Computed values

Q: What does r2SCAN+rVV10 give for tetragonal Bi₂AuTh₄As in P4/mmm?
A: The ΔE_f is -0.69 eV/atom.